Simulation summary

When a near-interface O vacancy complexed with 2 F atoms at Al2O3/Al0.25Ga0.75N(0001) (0.8 Å into the amorphous Al2O3 from interface 1, the Ga face, (0001), of Al0.25Ga0.75N against Al2O3) is calculated with HSE06 (remark: one site in one model; a nearby site is lower; a lower state of another sort isn't counted; a lower structure may be missing; not checked against measurements), the binding energy (positive if bound) relative to 2 separate atoms of interstitial F 5.2 Å into the amorphous Al2O3 (Fermi level at the VBM of Al0.25Ga0.75N) is 1.73 eV and the binding energy (positive if bound) relative to 2 separate atoms of interstitial F 5.2 Å into the amorphous Al2O3 (Fermi level at mid-gap of Al0.25Ga0.75N) is 1.73 eV.